Computed values

MgZn4S4Te (space group P1)
functional: OFR2
remark: doubtful: it includes the strain energy of another functional's geometry
alloy formation enthalpy from the I-4 parent compounds Zn5S4Te and Mg5S4Te: 9.560 meV per atom

Tl3TeBr (space group #12), +3% equibiaxial strain in (100), other strain components zero
functional: r2SCAN meta-GGA
E(ε) − E(0): 7.523 meV per atom
direction-averaged in-plane stress σip (positive for tension): 0.996 GPa

Mg2Hg4Se3S3 (space group #1)
functional: SOGGA
E_form: -0.52 eV per atom

SrRuGe3 (space group #107)
functional: r2SCAN meta-GGA
electronic density of states near the Fermi level (within about 0.2 eV): 0.533 states/eV per atom
direction-averaged Drude plasma frequency: 3.928 eV
unscreened plasma energy in the basal plane: 4.006 eV
intraband plasma frequency ωp (E ∥ c): 3.769 eV
direction-averaged ρλ: 16.53 10⁻¹⁶ Ω m²
(ρλ)_ab: 15.85 10⁻¹⁶ Ω m²

Ca8LiPd3 (space group P422)
functional: DFT (PBEsol)
bulk modulus K: 34 GPa

ordered Sc0.5Al0.5N (space group #115)
functional: DFT (PBEsol)
lowest optical phonon frequency at Γ (imaginary shown as negative): 268.6 cm-1
isotropic average of the lattice thermal conductivity tensor at room temperature: 83.86 W m⁻¹ K⁻¹
lattice thermal conductivity perpendicular to the c axis at room temperature: 96.66 W m⁻¹ K⁻¹
c-axis lattice thermal conductivity at room temperature: 58.25 W m⁻¹ K⁻¹
isotopically pure lattice thermal conductivity κ_pure at room temperature, averaged over x, y and z: 83.92 W m⁻¹ K⁻¹

PdPt2Bi2 (space group R-3m), -2% biaxial strain in the (0001) plane
functional: DFT (PBEsol)
electronic density of states near the Fermi level (within about 0.2 eV): 0.419 states/eV per atom
E(ε) − E(0): 8.741 meV per atom
direction-averaged in-plane stress σip (positive for tension): -3.273 GPa

KIrS2 (space group R3m)
functional: DFT (PBEsol)
lowest optical phonon frequency at Γ (imaginary shown as negative): 105.2 cm-1

Ba3GeN (space group Pm-3m)
functional: HISS
calculated band gap Eg: 0.00 eV

AgCu (space group #194)
functional: DFT (PBEsol)
E_form: 0.39 eV per atom

HfZrS3Se (space group Pm), +2% uniaxial strain along [001], other dimensions held
functional: PET-OMat-S+D3(BJ) (machine-learned potential)
E(ε) − E(0): 3.670 meV per atom
axial stress under uniaxial loading (tensile positive): 2.558 GPa

Zr2ZnGa5 (space group #65)
functional: r2SCAN meta-GGA
Debye temperature ΘD from the average sound velocity: 412.5 K